Calculated properties

We ran binary-encounter-Bethe (BEB) theory on G0W0 levels//ωB97X-D3(BJ) on gaseous ZnClI (name: chloroiodozinc) (remark: not checked against measurements) and found that its total electron-impact ionization cross section at 100 eV is 10.8 Å², its total electron-impact ionization cross section at 200 eV is 8.52 Å², its total electron-impact ionization cross section at 500 eV is 5.16 Å² and its total electron-impact ionization cross section at 1000 eV is 3.22 Å².
When gaseous Si(OEt)4 (name: tetraethoxysilane (TEOS)) is calculated with binary-encounter-Bethe (BEB) theory on G0W0 levels//ωB97X-D3(BJ) (remark: not checked against measurements), the total electron-impact ionization cross section at 100 eV is 32.5 Å², the total electron-impact ionization cross section at 200 eV is 26.4 Å², the total electron-impact ionization cross section at 500 eV is 15.7 Å² and the total electron-impact ionization cross section at 1000 eV is 9.58 Å².
When gaseous CF2Cl (name: chlorodifluoromethyl radical) is calculated with binary-encounter-Bethe (BEB) theory on G0W0 levels//ωB97X-D3(BJ) (remark: not checked against measurements), the total electron-impact ionization cross section at 100 eV is 6.97 Å², the total electron-impact ionization cross section at 200 eV is 6.01 Å², the total electron-impact ionization cross section at 500 eV is 3.78 Å² and the total electron-impact ionization cross section at 1000 eV is 2.36 Å².
We ran binary-encounter-Bethe (BEB) theory on G0W0 levels//ωB97X-D3(BJ) on gaseous CoClBr2 (name: dibromochlorocobalt) (remark: not checked against measurements) and found that its total electron-impact ionization cross section at 100 eV is 13.9 Å², its total electron-impact ionization cross section at 200 eV is 11.1 Å², its total electron-impact ionization cross section at 500 eV is 6.68 Å² and its total electron-impact ionization cross section at 1000 eV is 4.10 Å².
We ran binary-encounter-Bethe (BEB) theory on G0W0 levels//ωB97X-D3(BJ) on gaseous RuO2(OH)2 (name: dihydroxodioxoruthenium) (remark: not checked against measurements) and found that its total electron-impact ionization cross section at 100 eV is 11.7 Å², its total electron-impact ionization cross section at 200 eV is 10.2 Å², its total electron-impact ionization cross section at 500 eV is 6.43 Å² and its total electron-impact ionization cross section at 1000 eV is 4.02 Å².